Computed values

Within LAK on r²SCAN geometries, an O atom (neighbours Ga at 1.81 Å (which has 4 O), Ga at 1.86 Å (3 O), In at 2.14 Å (6 O); 3.06 Å from the defect) at an O vacancy (charge 0; the missing O was bonded to 1 Ga and 2 Zn; nearest metals Ga at 1.4 Å, Zn at 1.8 Å, Ga at 2.9 Å, Zn at 3.1 Å and Ga at 3.8 Å) in a-InGaZnO$_4$ (low density, 5.53 g/cc) (remark: such values missed their lab check; a learned potential made the glass) is found to have a ¹⁷O quadrupole coupling constant (C_Q) of 4.77 MHz and an EFG tensor asymmetry of 0.57.